Simulation summary

Ca2AgBiS4 (P2/m)
functional: PET-MAD-S 1.6 (machine-learned potential)
lowest zone-center optical phonon frequency (negative if imaginary): 20.90 cm⁻¹

InGaNAs (Pm)
functional: PET-MAD-S 1.6 (machine-learned potential)
atomic volume: 18.8 Å3/atom

ZnSnGePAs (P1), -2% biaxial strain in the (001) plane
functional: PET-OMAD-S (machine-learned potential)
energy relative to the unstrained structure: 6.180 meV per atom
mean biaxial stress (tension positive): -2.318 GPa

CrRu5 (P-62m)
functional: PET-OMat-S (machine-learned potential)
lowest zone-center optical phonon frequency (negative if imaginary): 178.7 cm⁻¹

Zr3Pt2NiSi3 (P3m1)
functional: GGA-PBEsol
remark: doubtful
mean high-frequency relative permittivity: 17.74
mean long-wavelength refractive index: 4.212

SnS (P4/nmm), started as Cmce
functional: DFT-LDA
remark: doubtful: it includes the strain energy of another functional's geometry
energy per atom referenced to the P4/nmm structure: -0.84 meV per atom

MnRh2Al4 (R-3m)
functional: OFR2
total magnetic moment per atom: 0.44 μ_B/atom

V5RhSi2 (P-4m2)
functional: SCAN
electronic density of states near the Fermi level (within about 0.2 eV): 0.659 states/eV per atom

ordered Ga0.75Al0.25Se0.625S0.375 (P3m1), at 3 GPa
functional: HSE06+D3
calculated min. direct gap: 2.432 eV

ZrTaSnS6 (Cm), +0.5% biaxial strain in the (001) plane
functional: rev-vdW-DF2
electronic density of states near the Fermi level (within about 0.2 eV): 0.263 states/eV per atom
energy relative to the unstrained structure: 0.223 meV per atom
mean biaxial stress (tension positive): 0.390 GPa

CoNiCl6 (P-31m), +3% uniaxial strain along [0001]
functional: MS-PBEl
spin polarisation of the electronic states near the Fermi level: 99.97 %
max. atomic spin moment ms: 0.996 Bohr magnetons

Cr5Ge3C (P6_3/mcm), -3.6% uniaxial strain along [0001]
functional: r²SCAN
total magnetic moment per atom: 0.73 μ_B/atom

W2Fe3Sb (P6_3/mmc)
functional: GGA-PBEsol
atomic volume: 13.4 Å3/atom

HfZr4C4P (I4/mmm)
functional: r²SCAN
atomic volume: 14.1 Å3/atom

Sc5PSe4 (I4/m)
functional: SCAN
remark: doubtful: it includes the strain energy of another functional's geometry
heat of formation: -1.81 eV atom⁻¹

Zr3Bi2P (Cmcm)
functional: PET-OMAD-S (machine-learned potential)
lowest zone-center optical phonon frequency (negative if imaginary): 39.09 cm⁻¹